triclinic Fe$_4$Ge (space group P$\bar{1}$) by DFT-r2SCAN -> magnetization 1.99 T, spin polarization at E$_F$ 0.0 %
triclinic CsSn$_2$VF$_8$ (space group P$\bar{1}$) by r2SCAN+U -> magnetization 0.11 T
orthorhombic Pd$_{14}$AgGe (space group Amm2) by DFT-r2SCAN -> magnetization 0.15 T, spin polarization at E$_F$ -55 %
triclinic LiNp$_4$O$_{12}$ (space group P$\bar{1}$) by DFT-r2SCAN -> magnetization 0.044 T
rhombohedral Yb$_2$(C$_3$H$_2$O$_6$)$_3$·6H$_2$O (space group R32) by r2SCAN+rVV10 -> magnetization 0.044 T
rhombohedral RaPuCl$_6$ (space group R$\bar{3}$) by r2SCAN+rVV10 -> magnetization 0.18 T
Cs2CeU2Se6 (space group C2/m) by r2SCAN+rVV10 -> magnetization 0.17 T
tetragonal Ba$_3$Ru$_2$O$_7$ (space group I4/mmm) by DFT-r2SCAN -> magnetization 0.28 T, spin polarization at E$_F$ -77 %